Formula & Symmetry & Theory & Calculated least direct gap [eV] \\
\hline
F5 Mo1 & Pbcm, orthorhombic & r2SCAN+U+rVV10 & 1.89 \\